HSE06 gives the monoclinic cobalt pyrovanadate(010) surface (C2/m) (film thickness 8.5 Å) an avg. NN distance r_NN of 1.744 angstrom, a z_max − z_min of the slab's atomic positions of 7.267 angstrom and a separation of the closest pair of atoms of 1.672 angstrom.
PBEsol predicts that the tetragonal Al₂BAs₃(100) surface (I-4m2) (film thickness 5.6 Å) has an avg. NN distance r_NN of 2.277 angstrom, a z_max − z_min of the slab's atomic positions of 4.507 angstrom and a separation of the closest pair of atoms of 2.045 angstrom.
r²SCAN+D3(BJ) gives a two-dimensional (2D) nanosheet of rhombohedral TaSSe (R3m) (4 monolayers) an avg. NN distance r_NN of 2.509 angstrom, a thickness between the outermost atoms of 22.09 angstrom and an average spacing between adjacent layers of 6.294 angstrom.
r2SCAN predicts that the (11-20) surface of Sc4Au2AgGa (R-3m) (7.1 Å film) has an avg. NN distance r_NN of 2.815 angstrom, a z_max − z_min of the slab's atomic positions of 5.385 angstrom and a separation of the closest pair of atoms of 2.707 angstrom.
r2SCAN gives the (100) surface of Pd2Au8Al (C2/m) (13.8 Å film) an avg. NN distance r_NN of 2.741 angstrom, a z_max − z_min of the slab's atomic positions of 12.64 angstrom and a separation of the closest pair of atoms of 2.621 angstrom.
PBEsol predicts that the hexagonal CoCu₃(11-20) surface (P-6m2) (film thickness 3.7 Å) has an avg. NN distance r_NN of 2.372 angstrom, a z_max − z_min of the slab's atomic positions of 2.420 angstrom and a separation of the closest pair of atoms of 2.119 angstrom.
PBEsol predicts that the (100) surface of In2Sn5 (Immm) (5.0 Å film) has an avg. NN distance r_NN of 3.112 angstrom and a separation of the closest pair of atoms of 3.017 angstrom.
r2SCAN gives the (001) surface of PtCu6 (I4/mmm) (11.4 Å film) an avg. NN distance r_NN of 2.486 angstrom, a z_max − z_min of the slab's atomic positions of 9.749 angstrom and a separation of the closest pair of atoms of 2.444 angstrom.
PBEsol predicts that the tetragonal BaVNiP₂(100) surface (I-4m2) (film thickness 3.9 Å) has an avg. NN distance r_NN of 2.389 angstrom, a z_max − z_min of the slab's atomic positions of 4.476 angstrom and a separation of the closest pair of atoms of 2.176 angstrom.
HSE06 predicts that the tetragonal CaHfV₂O₈(100) surface (I-4m2) (film thickness 10.5 Å) has an avg. NN distance r_NN of 1.781 angstrom, a z_max − z_min of the slab's atomic positions of 9.600 angstrom and a separation of the closest pair of atoms of 1.618 angstrom.
r2SCAN gives the cubic ordered Mg₀.₅Zn₀.₅Sc(110) surface (Fm-3m) (film thickness 7.3 Å) an avg. NN distance r_NN of 2.902 angstrom, a z_max − z_min of the slab's atomic positions of 5.692 angstrom and a separation of the closest pair of atoms of 2.838 angstrom.
r2SCAN predicts that the (110) surface of Ag2SbTe2Se (Cmc21) (12.4 Å film) has an avg. NN distance r_NN of 2.676 angstrom, a z_max − z_min of the slab's atomic positions of 11.06 angstrom and a separation of the closest pair of atoms of 2.554 angstrom.
r2SCAN predicts that the tetragonal La₄Ag₃Cu(110) surface (P4/mmm) (film thickness 5.2 Å) has an avg. NN distance r_NN of 2.976 angstrom, a z_max − z_min of the slab's atomic positions of 2.900 angstrom and a separation of the closest pair of atoms of 2.850 angstrom.
r2SCAN gives the tetragonal Y₅Au₄Al(101) surface (P4/mmm) (film thickness 10.5 Å) an avg. NN distance r_NN of 2.986 angstrom, a z_max − z_min of the slab's atomic positions of 9.787 angstrom and a separation of the closest pair of atoms of 2.892 angstrom.
HSE06 gives the orthorhombic InAlO₃(100) surface (Pnma) (film thickness 10.5 Å) an avg. NN distance r_NN of 1.911 angstrom, a z_max − z_min of the slab's atomic positions of 9.639 angstrom and a separation of the closest pair of atoms of 1.785 angstrom.
PBEsol gives the tetragonal Sc₅CoNi₄(110) surface (P4/mmm) (film thickness 6.6 Å) an avg. NN distance r_NN of 2.601 angstrom, a z_max − z_min of the slab's atomic positions of 4.461 angstrom and a separation of the closest pair of atoms of 2.482 angstrom.